Computed values

At the r2SCAN meta-GGA level, thallium dissolved at low concentration in Y2Ge5 (Pmmn, orthorhombic) shows an E_sol(Tl) of 0.52 eV, a solution enthalpy ΔH_sol of Tl at the solid solubility limit of 0.52 eV and a relaxation volume of the Tl solute of 10.6 Å3.